* short-circuited TiN(111)/Hf$_{0.5}$Zr$_{0.5}$O$_2$(001)/TiN(111) capacitor with a polar Pca2_1 film and Ti-terminated electrodes, 8 cation planes thick, ordered alloy, rock-salt TiN strained to fit the film, abrupt single-domain model, polarization counted from cubic fluorite, with Hf in place of all the outermost cations at its top interface, polarized away from the top interface: spin-polarized r2SCAN+rVV10 on geometries relaxed without spin (remark: the same calculation in HSE06 missed its lab check; the film became distorted at an interface) n-type Schottky barrier with polarisation pointing away from the interface 0.80 eV, n-type SBH (polarization into the interface) 0.38 eV, φ$_{Bp}$ at the interface where P points from the electrode into the film 3.78 eV, hole SBH at the interface on the head side of the polarization vector 4.20 eV